[transition-state theory on r2SCAN on r2SCAN+rVV10 geometries] SnO2 glass, one Ar atom (remark: not checked against measurements; a learned potential made the glass; uncertain by an order of magnitude or more; a real film may be far more permeable; in some cells a lower path may be missing, or what the saddle joins is unconfirmed, or the top is approximate, as no saddle converged): 5-cell median of log₁₀ permeability at 25 °C in the dilute limit, with permeability in mol·m/(m²·s·Pa) = -104.7, 5-cell median of log₁₀ permeability at 200 °C in the dilute limit, with permeability in mol·m/(m²·s·Pa) = -71.2, 5-cell median of log₁₀ permeability at 400 °C in the dilute limit, with permeability in mol·m/(m²·s·Pa) = -54.3